DFT results

Q: What does RPBE give for an ordered alloy with Os on 1 of 16 W sites in W (space group Im-3m) (neutral W15Os cell of symmetry Pm-3m, in tension along [100], other stresses relaxed) (remark: not checked against measurements; earlier instabilities weren't tested)?
A: The ideal tensile strength (first peak of the true stress) is 24.0 GPa, the engineering tensile strain at the peak stress is 12.5 % and the change in the ideal tensile strength from the pure host's is -12.5 %.

Q: What does RPBE give for Hf (space group P6_3/mmc, no. 194) (in tension along [10-10], other stresses relaxed) (remark: the same calculation in r2SCAN missed its lab check; in r2SCAN an instability sets in before the peak)?
A: The ideal tensile strength (first peak of the true stress) is 11.9 GPa.

Task: estimate the r²SCAN result for the Σ11 (113)[1-10] symmetric tilt grain boundary in fluorite NiSi2 (pulled along its normal at 0 K with the lateral lattice held, 42-site bicrystal 3.8 Å across at its narrowest with boundaries 12 Å apart, 450 eV cutoff) (remark: not checked against measurements; usually a few % past an instability).
Answer: ideal tensile strength (the highest normal stress) 19.5 GPa

Task: estimate the RPBE result for PtAl2 (space group Fm-3m, no. 225) (fluorite-type structure, in tension along [211], other stresses relaxed) (remark: the same calculation in r2SCAN missed its lab check; in r2SCAN an instability sets in before the peak).
Answer: ideal tensile strength (first peak of the true stress) 6.68 GPa

Task: estimate the RPBE result for Co (space group Fm-3m, no. 225) (in tension along [110], other stresses relaxed) (remark: the same calculation in PBEsol missed its lab check; in PBEsol an instability sets in before the peak).
Answer: ideal tensile strength (first peak of the true stress) 9.34 GPa

Task: estimate the r²SCAN result for MgF2 (space group P4_2/mnm, no. 136) (rutile-type structure, in tension along [100], other stresses relaxed) (remark: this method missed its lab check).
Answer: ideal tensile strength (first peak of the true stress) 16.9 GPa and ratio of the ideal strength to the Young's modulus 0.216

Task: estimate the r²SCAN result for NiGe (space group Pnma, no. 62) (MnP-type structure, axes b < a < c, in tension along [001], other stresses relaxed) (remark: this method missed its lab check).
Answer: ideal tensile strength (first peak of the true stress) 7.14 GPa and ratio of the ideal strength to the Young's modulus 0.053

Q: What does r²SCAN give for NiAl (space group Pm-3m) (under a constant hydrostatic tension of 2 GPa, in tension along [100], other stresses relaxed, stress and strain counted from the hydrostatic state) (remark: not checked against measurements; in r2SCAN an instability sets in before the peak)?
A: The ideal tensile strength (first peak of the true stress) is 42.3 GPa and the engineering tensile strain at the peak stress is 60 %.

Q: What does r²SCAN give for an ordered alloy with Cd on 1 of 16 Mo sites in Mo (space group Im-3m) (neutral Mo15Cd cell of symmetry Pm-3m, in tension along [100], other stresses relaxed) (remark: not checked against measurements; earlier instabilities weren't tested)?
A: The ideal tensile strength (first peak of the true stress) is 23.2 GPa, the engineering tensile strain at the peak stress is 12.5 % and the change in the ideal tensile strength from the pure host's is -26.4 %.

Q: What does HSE06 on r2SCAN geometries give for SiO2 (space group P4_2/mnm, no. 136) (rutile-type structure, in tension along [110], other stresses relaxed) (remark: the same calculation in r2SCAN missed its lab check; in r2SCAN an instability sets in before the peak)?
A: The ideal tensile strength (estimated at r2SCAN's peak strain) is 35.1 GPa.

Q: What does r²SCAN give for an ordered alloy with iridium at a site fraction x = 1/8 on the titanium sublattice of TiN (space group Fm-3m, no. 225) (neutral Ti7IrN8 cell of symmetry Fm-3m, in tension along [100], other stresses relaxed) (remark: not checked against measurements; earlier instabilities weren't tested; the pure host has one before its peak)?
A: The ideal tensile strength (first peak of the true stress) is 24.8 GPa, the engineering tensile strain at the peak stress is 22.5 % and the change in the ideal tensile strength from the pure host's is -27.0 %.

Q: What does PBEsol give for Cu3Sn (space group Pmmn) (D0a structure, axes b < c < a, in tension along [100], other stresses relaxed) (remark: the same calculation in r2SCAN missed its lab check)?
A: The ideal tensile strength (first peak of the true stress) is 6.16 GPa.

Task: estimate the HSE06 on r2SCAN geometries result for Ge (space group P63/mmc) (hexagonal-diamond structure, in tension along [0001], other stresses relaxed) (remark: the same calculation in r2SCAN missed its lab check).
Answer: ideal tensile strength (estimated at r2SCAN's peak strain) 15.3 GPa

Q: What does r²SCAN give for the Σ3 (112)[1-10] symmetric tilt grain boundary in fcc Ir (pulled along its normal at 0 K with the lateral lattice held, 32-site bicrystal 2.7 Å across at its narrowest with boundaries 13 Å apart, 450 eV cutoff) (remark: not checked against measurements; usually a few % past an instability)?
A: The ideal tensile strength (the highest normal stress) is 36.5 GPa.

Task: estimate the RPBE result for VAl3 (space group I4/mmm) (D022 structure, in tension along [001], other stresses relaxed) (remark: the same calculation in r2SCAN missed its lab check; in r2SCAN an instability sets in before the peak).
Answer: ideal tensile strength (first peak of the true stress) 27.6 GPa

Task: estimate the rev-vdW-DF2 result for BN (space group P6_3/mmc, no. 194) (layered hexagonal structure, in tension along [10-10], other stresses relaxed) (remark: the same calculation in r2SCAN+rVV10 missed its lab check).
Answer: ideal tensile strength (first peak of the true stress) 87.0 GPa